Computed values

According to r²SCAN on r²SCAN+rVV10 geometries, an O atom (in C4H13N2OTi; bonded to H and Ti; donating an H bond to O) of the adsorbed product of the step O-Ti(NMe2)3* + H2O → O-Ti(NMe2)2(OH)* + HNMe2 (earlier: Ti(NMe2)4 binds at O-H and loses NMe2 as HNMe2) on amorphous InGaZnO4 with 6.9 OH per nm² (coverage 0.86 per nm²) (remark: one small patch, and a learned potential made the glass; the surface is metastable, as it has a lower form; the product may have lower forms) has an atoms-in-molecules (AIM) charge on O in the ground state of -1.22 e, a QTAIM charge of O in the presence of the core hole, including the hole's charge of -0.79 e and an adsorbate's uptake of Bader electrons in response to core ionisation (overstates the charge transfer) of 0.23.

According to r²SCAN+rVV10, a shorted capacitor of tetragonal (P4mm) PbZr0.5Ti0.5O3 (001) between Co-ended CoAl(001) electrodes (17 cation planes thick, ending in (Zr,Ti)O2, ordered alloy, CsCl-type CoAl strained to fit the film, abrupt single-domain model) (remark: this method missed its lab check; sensitive to spin; a band edge is near the Fermi level in r2SCAN+rVV10, so carriers may spill into the film; includes any change in the interface's bonding) has a change in the interfacial barrier E<sub>C</sub> − E<sub>F</sub> on ferroelectric switching (P away from minus toward the electrode) of 1.32 eV and an effective interfacial screening length of 0.079 angstrom.

At the r2SCAN level, a Zn atom (bonded to 4 O; to 5 O without the defect; 2.43 Å from the defect) at interstitial H (charge +1; as a hydroxyl; nearest metals Zn at 2.4 Å, Ga at 2.5 Å, Zn at 2.5 Å, In at 2.9 Å and In at 3.1 Å) in amorphous mixed oxide of indium, gallium and zinc in the atomic proportions 3:2:1 (remark: not checked against measurements; a learned potential made the glass; without the cell's charged background, about 0.2 eV higher per unit of positive charge; with the core hole its sign may differ) shows a Zn 1s binding energy shift without final-state effects, relative to the Zn average in the defect-free film of 0.12 eV and a Zn 1s BE shift (initial state only, same atom, defective minus pristine) of 0.11 eV.

At the optB86b-vdW on r²SCAN geometries level, vacancy-mediated Si diffusion in cubic ruthenium aluminide (Pm-3m) (starting pair Si_Ru–V_Ru, lowest pair with Si at Al's site, elemental or spontaneous-vacancy rich limits, no competing compounds) (remark: the same calculation in r2SCAN missed its lab check; diffusion in real samples may be far faster) shows a Q with thermal equilibrium vacancies (Ru-rich limit) of 2.63 eV and a Q with thermal equilibrium vacancies (Al-rich limit) of 1.37 eV.

At the r²SCAN on HSE06 geometries level, a complex of a Li dopant on a Ga site and a F dopant on an O site (LiGa–FO) in monoclinic gallium(III) oxide (charge +2, spin 3/2, on the Ga site with 4 O at a mean 1.84 Å and the O site with 4 Ga at a mean 2.01 Å, about Cs symmetry, nucleus: Ga with 6 O at 1.93 to 2.06 Å, 2.02 Å from the atom with the most spin, mean of 2 alike) (remark: the ground state is unsure) shows a ⁶⁹Ga nuclear quadrupole coupling eQV_zz/h of 11.8 MHz and a net unpaired spin inside the atomic Voronoi polyhedron of -0.008 electrons.

According to r²SCAN + T-matrix, Bi on Ga's site in wurtzite GaN (P63mc) (neutral) (remark: not checked against measurements) has a first (lowest) phonon-scattering resonance frequency, from phase shifts, whether sharp or broad of 2.1 THz.

According to RPBE//rev-vdW-DF2, cyclo[CH(SiI)CHCHCHCH]* ⟶ (Cp)* + SiI* on CoSi<sub>2</sub>(110) with mixed Co/Si termination (remark: not checked against measurements) has a surface reaction energy ΔE, each adsorbate in its own cell of -0.61 eV.

According to r2SCAN, a complex of an Al-site vacancy and a N dopant on an O site (VAl–NO) in rhombohedral perovskite LAO (most stable configuration of each charge state) (remark: rough, as the host's stress is far from linear; not checked against measurements) has a pressure dependence of the (+2/+1) level above E<sub>V</sub>, d(E<sub>T</sub> − E<sub>V</sub>)/dP of -10 meV/GPa and a pressure coefficient of E<sub>C</sub> − ε(+2/+1) of 4 meV/GPa.

At the CCSD(T)//ωB97X-D3(BJ) level, the gas-phase dissociative ionization e⁻ + SnCl3(NSi2H6) → SnCl2(NSi2H6)⁺ + Cl + 2 e⁻ (remark: not checked against measurements) shows a thermodynamic threshold (T = 0 K) of 11.52 eV.

At the r²SCAN with HSE06 band edges level, Ru on Al's site in InAl3P4 (P-43m) (an ordered alloy, with the pure elements as reservoirs) (remark: not checked against measurements) shows a defect formation energy E^f for a mid-gap Fermi level of 2.61 eV and an equilibrium charge state for a mid-gap Fermi level of 0.00 e.

At the harmonic transition-state theory on rev-vdW-DF2 level, Ir(cyclo[CCHCHCHCH])(C<sub>2</sub>H<sub>4</sub>)<sub>2</sub>* dissociation to Ir(C<sub>2</sub>H<sub>4</sub>)<sub>2</sub>* + cyclo[CCHCHCHCH]* over the Al/Ir-terminated (110) facet of IrAl (remark: this method missed its lab check on barriers; an adsorbate's ring lies on the surface, and has nearly left its metal) shows a lg(k<sub>fwd</sub>/s⁻¹) at 200 °C of 5.2, a lg(k<sub>fwd</sub>/s⁻¹) at 300 °C of 6.8 and a lg(k<sub>fwd</sub>/s⁻¹) at 400 °C of 7.8.

According to HSE06 ΔSCF on r²SCAN geometries, a complex of a Te dopant on an As site and a Si dopant on an Al site (TeAs–SiAl) in zinc blende aluminum arsenide (charge 0, atom: Si with 3 As at 2.41 Å and 3 Al at 2.93 to 2.94 Å, part of the defect) (remark: such values missed their lab check; one k-point can split like atoms by about 0.3 eV; the frozen core may make Si's shifts 10 to 20% too large) has a Si 2p BE shift referenced to the silicon-on-aluminum defect with charge +1 of -1.59 eV.

At the r2SCAN level, W in place of Al at the metastable CSL interface of RuAl (110) and O-terminated α-quartz-structured SiO<sub>2</sub> (0001) (most stable solute position, Γ = 1/1.26 atoms/nm², 10:6 interface supercell, twisted by 0°, SiO<sub>2</sub> lattice strained 1.1% and -1%) (remark: an idealized interface, with no sites tried inside the SiO2; the partner has distorted; the clean interface may be only metastable; may not be fully relaxed; the host has moments that may be an artifact; the interface was relaxed in a higher electronic state) shows a r<sub>min</sub>(W–Ru) measured from the solute of 2.46 angstrom, a r<sub>min</sub>(W–Al) measured from the solute of 3.01 angstrom, a Bader charge of solute W of 0.96 e and a volume of the Voronoi polyhedron around the W solute of 14.7 Å3.

According to HSE06 on r²SCAN geometries, an In atom (bonded to 6 O; 3.22 Å from the defect) at an O vacancy holding two H (charge +2; as one H on metal and a hydroxyl; the missing O was bonded to 3 In and 1 Zn; nearest metals In at 2.1 Å, In at 2.3 Å, Zn at 2.3 Å, In at 2.6 Å and Ga at 3.3 Å) in amorphous mixed oxide of indium, gallium and zinc in the atomic proportions 4:1:1 (remark: such values missed their lab check, which had only other elements; a learned potential made the glass; the sign means little, as η is near 1) has a ¹¹⁵In quadrupolar coupling constant C_Q of -253 MHz.

According to transition-state theory with Eckart tunneling on PW6B95-D3(BJ)//ωB97X-D3(BJ), the gas-phase abstraction reaction between Hf(N(CH<sub>3</sub>)<sub>2</sub>)4 and CH<sub>3</sub> producing Hf(CH<sub>3</sub>NCH<sub>2</sub>)(N(CH<sub>3</sub>)<sub>2</sub>)3 plus CH<sub>4</sub> (remark: not checked against measurements) has a log₁₀[k<sub>∞</sub>(100 °C)/(cm³ molec⁻¹ s⁻¹)] of -15.4, a log₁₀[k<sub>∞</sub>(200 °C)/(cm³ molec⁻¹ s⁻¹)] of -14.9, a log₁₀[k<sub>∞</sub>(300 °C)/(cm³ molec⁻¹ s⁻¹)] of -14.5 and a log₁₀[k<sub>∞</sub>(400 °C)/(cm³ molec⁻¹ s⁻¹)] of -14.2.

At the PBE0-D3(BJ)//ωB97X-D3(BJ) level, the vapor-phase oxidative addition (OA) step Rh(CH<sub>2</sub>CHCH<sub>2</sub>)(CO) + HF → RhH(CH<sub>2</sub>CHCH<sub>2</sub>)F(CO) (remark: the same calculation in ωB97M-V missed its lab check on transition metals' reaction enthalpies) shows a ΔH<sub>rxn</sub> at 298 K of -9.8 kJ/mol.